{"formula": "BeCd4Te5", "sg": "I-4", "xc": "MPB, on r2SCAN+rVV10 with the gap of HSE06", "shortest wavelength with anomalous dispersion in a waveguide [nm]": 867}
{"formula": "RuSi2", "sg": "Cmce", "case": "gap: G0W0", "xc": "MPB, on r2SCAN with the gap of G0W0@r2SCAN", "remark": "the shortest wavelength that was tried", "shortest wavelength with anomalous dispersion in a waveguide [nm]": 1368}